Calculated properties

Formula & Method & Result \\
\hline
Ga replacing Ge at site 3 of an amorphous Ti0.50(Si,Ge)0.50 film in contact with Si0.5Ge0.5 (sample 4, coordination: 4 Ti, 2 Ge, 1 Si) & a tunnelling model on r2SCAN (our DFT code, unrelaxed, k points: 4) & log10 of the contact resistivity in Ω cm² -9.09 \\
B for Si in the film (site 13, with 5 Ti and 4 Si as neighbours) at a contact of amorphous Ti0.33Si0.67 on Si, sample 4 & r2SCAN (VASP, relaxed) & segregation energy from the bulk -0.478 eV; shift of the electron barrier -0.0297 eV; volume added by the dopant -3.73 Å³ \\
substitutional boron impurity at the a-Ti0.33(Si,Ge)0.67-on-Si0.5Ge0.5 contact (sample 4, atomic plane 5, Si site 1, first shell of 1 Ge and 3 Si) & a tunnelling model on HSE06 with spin–orbit coupling & log10 of the contact resistivity in Ω cm² -9.38 \\
Se for Si in plane 1 (site 3, with 6 Ti and 2 Si as neighbours) at a contact of amorphous Ti0.50Si0.50 on Si, sample 11 & HSE06 (our DFT code, unrelaxed) & segregation energy from the bulk -1.95 eV; shift of the electron barrier -0.0877 eV \\
a Σ7(123) grain boundary in Mo with S in hole 1 and C in hole 3 and S for its tight atom & PET-MAD (a learned potential, grain ang: 16, relaxed ang: 12) & segregation energy per defect -1.75 eV; excess volume 1.59 Å \\
a (10-12) grain boundary in Ru with C in hole 2, in a 2-fold cell & LDA (Quantum ESPRESSO, on a learned potential's structure) & segregation energy per defect -0.876 eV \\
As hopping along Si³⁺-O-Si³⁺ at a rough Si(001)/SiO2 interface (across 21: Si-O-Si 146°) & HSE06 hybrid DFT & formation energy relative to the atom in crystalline Si 4.42 eV; energy change in the hop -0.571 eV; migration barrier 0 eV \\
C-doped Cu Σ9(221) grain boundary (interstitial sites 2 and 3 + open substitutional site) & r2SCAN meta-GGA & segregation energy per defect -1.06 eV; boundary energy -1.79 J/m²; excess volume 1.15 Å \\
interfacial H diffusion step along O-Si⁴⁺-O in thick Si(001)/SiO2 (model D, site 16, θ(Si-O-Si) = 131° and 139°, q = +1) & r2SCAN (CP2K, relaxed) & formation energy relative to the atom in crystalline Si and a host with the same charge -1.15 eV; migration barrier 1.01 eV \\
a-SiO2 model A O diffusion path O→Si⁴⁺→O (site 3, θ(Si-O-Si) = 119° and 126°) & r2SCAN (CP2K, relaxed, test path: True) & formation energy relative to the atom in crystalline Si 4.35 eV; migration barrier 1.39 eV \\
atomic oxygen on the Co(0001) surface following a 3 L O2 exposure at 350 K & kinetic Monte Carlo on PET-MAD (a learned potential) & oxygen coverage 0.47 ML \\
P diffusion via the O–Si⁴⁺–(CH2)_O path at the Si(111)/SiO2 interface (model A, site 37, ∠Si–O–Si = 159°, 132°) & PET-MAD (a learned potential) & energy change in the hop 0.102 eV; migration barrier 2.43 eV \\